First-principles data

Formula	Space group	System	Theory	Remark	Result	measured
decomposition of surface-bound SiClCH₃ to surface-bound CH₃ and SiCl on silicon-terminated Mo₃Si(110)	-	-	harmonic transition-state theory on rev-vdW-DF2	this method missed its lab check on barriers	log10 k_f(200 °C) in s⁻¹ -0.5; log10 k_f(300 °C) in s⁻¹ 1.8; log10 k_f(400 °C) in s⁻¹ 3.4; log10 of the reverse rate coefficient in s⁻¹ per surface site at 300 °C, for unit coverages of the reacting species 3.0	-
NiCl₂(s)	R-3m	etch reaction NiCl2(s) + 2 PEt3(g) → NiCl2(PEt3)2(g)	RPBE//r2SCAN+rVV10	only r2SCAN+rVV10 has a lab check's verdict; another spin state is close in energy	overall reaction energy per removed atom -1.42 eV	-
surface reaction HCl_ads + O_ads → OH_ads + Cl_ads on Rh(111)	-	-	r2SCAN+rVV10//rev-vdW-DF2	not checked against measurements; the slab's lower magnetic state isn't used	ΔE_r (each adsorbed species calculated separately) -1.45 eV	-
a-InGaZnO₄	-	O atom (bonded to 1 In, 2 Ga and 1 Zn; 3.25 Å from the defect) at an O vacancy holding one H (charge +1; as H on metal; the missing O was bonded to 2 In and 1 Zn; nearest metals In at 2.1 Å, In at 2.1 Å, Zn at 2.3 Å, Ga at 2.9 Å and Zn at 3.1 Å)	r2SCAN meta-GGA	such values missed their lab check; a learned potential made the glass; the structure isn't a minimum in HSE06	¹⁷O quadrupole coupling C_Q (eQV_zz/h) -2.57 MHz; quadrupolar asymmetry parameter η_Q 0.41	-
c-Si	-	substitutional Mn, charge 0, spin 3/2, about C3v symmetry, nucleus: Si with 4 Si at 2.33 to 2.36 Å, 3.85 Å from the atom with the most spin, mean of 3 alike	HSE06 hybrid DFT	may be spin-contaminated; the isotropic part lacks core polarization	isotropic HFCC of ²⁹Si -2.95 MHz; anisotropic part b of the silicon-29 hyperfine interaction (where A∥ = a + 2b) -0.29 MHz	-
amorphous SiO2 of low density	-	one Cl2 molecule, at one cell's bottleneck, in a ring of 9 Si and 9 O atoms, centred 2.3 Å from the nearest atom of the undisturbed glass, closest contact Cl to O 2.68 Å, at the transition state	r2SCAN+rVV10	the glass is a bond-switching model	QTAIM charge of the molecule 0.01 e; guest molecule bond length 1.976 Å; largest shift in position of a host atom 0.98 Å; glass deformation energy E_def 0.71 eV	-
GaMe3 adsorbed on bare NiSi(010), in the setting Pnma, whose b is the shortest axis	-	coverage 0.89 per nm², intact	r2SCAN+rVV10	not checked against measurements; the thin slab distorts; the surface is metastable, as it has a lower form; at best metastable, as a reacted form is lower in r2SCAN+rVV10	E_ad (negative values indicate attraction to the surface) -1.14 eV	-
fcc Ir(100) with one adsorbed Ir atom per cell	-	118 Å² surface cell	r2SCAN meta-GGA	-	⟨d(Ir–Ir)⟩ for adsorbate–substrate bonds 2.53 Å	-
zinc-blende Si₀.₅Ge₀.₅	-	complex of the H interstitial and a vacant Si site, an ordered alloy, in its lowest form at each charge	HSE06 hybrid DFT	not checked against measurements	relaxation volume of the defect with charge 0 -6.6 Å3; (dE_f/dε_∥)_min over orientations, (001) biaxial strain, tension positive, q = 0 0 meV/%; upper bound over defect orientations of the formation energy change per unit tensile biaxial strain in the (001) plane, defect charge 0 135 meV/%; strain derivative of the defect formation energy for uniaxial stress along [110] (tensile strain positive), charge state 0, minimum over defect orientations -19 meV/%; highest slope of formation energy vs. tensile strain among defect orientations, uniaxial stress along [110], charge 0 145 meV/%	-
unpassivated MgO(100) surface	-	reaction Mg* + Hhfac(g) → Mg(hfac)* + H* (on O) at a top Mg atom (originally bonded to 5 O), 1.41 nm² cell	RPBE//r2SCAN+rVV10	not checked against measurements	reaction energy of the ligand's uptake -0.18 eV	-
CH₃CH₂CH₂ on Al-terminated RuAl(100)	-	-	optB88-vdW//rev-vdW-DF2	the same calculation in rev-vdW-DF2 missed its lab check	formation energy with CH₄(g) and H₂(g) as reference states 1.23 eV	-
gas-phase dissociative electron attachment e⁻ + EtCOOH → CH3CHC(O)OH⁻ + H	-	parent molecule: propionic acid	CCSD(T)//ωB97X-D3(BJ)	not checked against measurements	0 K thermochemical threshold energy 2.45 eV	-
ZB GaAs	-	Mo at the Ga position, charge -1, no free-carrier scattering	PBEsol (partly with r2SCAN force constants) + T-matrix and Boltzmann transport	the same calculation in r2SCAN missed its lab check on dopants that give free carriers; the defect's scattering is probably a little low; the change in the bonds probably reaches beyond the atoms calculated; from a small supercell, whose images affect the defect strongly; sensitive to a small gap between the defect's levels	defect concentration at which κ_latt(300 K) is 10% below its defect-free value 3.4e+19 per cm³; defect concentration at which κ_latt(300 K) is 50% below its defect-free value 6.2e+20 per cm³	-
HfCl₄(CO)⁻(g) → HfCl₃(CO)(g) + Cl⁻(g)	-	-	ωB97M-V//ωB97X-D3(BJ)	not checked against measurements	ΔE_diss(0 K) 2.99 eV	-
amorphous 2:1:2 indium-gallium-zinc oxide	-	O atom (neighbours Ga at 1.89 Å (which has 5 O), Zn at 1.94 Å (4 O), Zn at 1.94 Å (4 O); 3.45 Å from the defect) at interstitial H (charge -1; as H on metal; nearest metals Zn at 1.6 Å, In at 2.1 Å, Zn at 2.5 Å, Ga at 2.5 Å and Zn at 3.2 Å)	LAK ΔSCF on r2SCAN geometries	not checked against measurements; a learned potential made the glass; usually not the lowest form at this charge; includes a lasting rearrangement of the glass; without the cell's charged background, about 0.2 eV higher per unit of positive charge	oxygen 1s core-level binding energy minus its mean value in the film without defects -0.20 eV	-
zinc-blende InP	F-43m, #216	Si at the P position	HSE06 hybrid DFT	not checked against measurements	(0/-) CTL above the VBM 0.30 eV; (0/-) CTL below the CBM 1.11 eV	InP (F-43m): defect level above the valence band 0.03 eV (for Si, acceptor)